Simulation summary

According to GGA-PBEsol, CsCl-type TiRu (-1.6% biaxial strain in the (110) plane) has a lowest optical-branch frequency at the BZ center (negative for an imaginary mode) of 229.4 cm-1.

According to SevenNet-l3i5 (machine-learned potential), GeSi₅C₆ (P3m1, trigonal) has a lowest optical-branch frequency at the BZ center (negative for an imaginary mode) of 102.6 cm-1.

According to LDA, TiSnS₄ (I4̄, tetragonal) (+3% uniaxial strain along [001]) has a lowest optical-branch frequency at the BZ center (negative for an imaginary mode) of 69.35 cm-1.

At the r²SCAN level, cubic Ag2O (Pn-3m) (+3.6% shear strain between [001] and [110]) shows a lowest optical-branch frequency at the BZ center (negative for an imaginary mode) of 44.27 cm-1.

According to EAM (force field), CoCu (P3̄m1, trigonal) has a lowest optical-branch frequency at the BZ center (negative for an imaginary mode) of 79.73 cm-1.

At the GGA-PBEsol level, silver(II) oxide (P4₂/mmc, tetragonal) shows a lowest optical-branch frequency at the BZ center (negative for an imaginary mode) of 118.8 cm-1.

At the GGA-PBEsol level, spinel zinc chromite (remark: not the ground state) shows a lowest optical-branch frequency at the BZ center (negative for an imaginary mode) of 175.1 cm-1.

At the GGA-PBEsol level, Hg5Se4Te (I-4m2) (+2% uniaxial strain along [001]) shows a lowest optical-branch frequency at the BZ center (negative for an imaginary mode) of 15.18 cm-1.